Formula	Symmetry	Theory	Remark	Result
trigonal Sc5Ti6B10C6	P-3m1	r2SCAN+rVV10	-	B0 221 GPa
rock-salt MgO(100)/cubic C(111) heterostructure	-	r2SCAN+rVV10 with HSE06 band edges	-	barrier height for holes going from MgO to C -2.13 eV; barrier height for electrons going from C to MgO -0.737 eV
PtSi3 on amorphous ZrO2	-	r2SCAN	a learned potential made the glass; this method failed a lab check: effective work function on HfO₂	WF_eff 3.88 eV
rutile RuO2(100) contact to cubic Li2Te(111), fit 3	-	r2SCAN+rVV10 with HSE06 band edges	this method failed a lab check: a barrier's change between two metals on one substrate	electron barrier height 2.75 eV; hole barrier height 0.168 eV
amorphous Si0.8Al0.2O1.9 on GaN	-	r2SCAN with hybrid band edges	a learned potential made the glass; this method failed a lab check: barrier for electrons	CBO (Si0.8Al0.2O1.9 relative to GaN) 3.69 eV
cubic InP(110)/tetragonal CuInSe2(110) heterostructure	-	r2SCAN+rVV10 with HSE06 band edges	-	barrier height for holes going from InP to CuInSe2 -0.182 eV; barrier height for electrons going from CuInSe2 to InP 0.458 eV
tetragonal Fe5Co4Al	P4mm	r2SCAN	-	E_form -0.22 eV/atom
hexagonal Mg(0001)/marcasite-type NiSb2(110) stack	-	r2SCAN+rVV10	-	W_sep 1.71 J/m2; shortest interfacial contact distance 2.64 Å; contact potential difference -0.884 eV
monoclinic ZnWO4(010)/columbite MgNb2O6(010) stack	-	r2SCAN+rVV10	-	W_sep 1.85 J/m2; shortest interfacial contact distance 2.07 Å; interfacial dipole -0.414 eV
InAs0.3125P0.6875/Ge0.875Sn0.125 on In0.8125Ga0.1875P(110)	-	HSE06 with spin–orbit coupling	this method failed a lab check: barrier for electrons	barrier height for electrons going from InAs0.3125P0.6875 to Ge0.875Sn0.125 -0.168 eV
fcc Ni(100) contact to cubic NaCl(100)	-	r2SCAN+rVV10 with HSE06 band edges	this method failed a lab check: a barrier's change between two metals on one substrate	electron barrier height 2.07 eV; hole barrier height 4.62 eV
hexagonal Sr(10-11)/cubic ZrC(100) stack	-	r2SCAN+rVV10	-	W_sep 1.31 J/m2; shortest interfacial contact distance 2.67 Å; contact potential difference -1.51 eV
β-W(110)/orthorhombic KNbO3(010) stack	-	r2SCAN+rVV10	-	shortest interfacial contact distance 1.89 Å; interfacial dipole 0.513 eV
GaN channel with an a-Si0.7P0.3O2.15 dielectric	-	r2SCAN	a learned potential made the glass	dielectric layer mass density 2.17 g/cm3; ε_inf (insulator) 2.10
monolayer BiOBr on Nb(110)	-	r2SCAN+rVV10	-	work of adhesion W_adh for rigid separation 0.700 J/m2; vertical separation dz at the interface 2.74 Å; work function Φ of the contact 4.69 eV; change in vacuum level upon adsorption of the 2D material -0.471 eV
fcc Pt(111)/zinc-blende AlSb(111)A stack, fit 4	-	r2SCAN+rVV10	this method failed a lab check: work of separation	W_sep 3.08 J/m2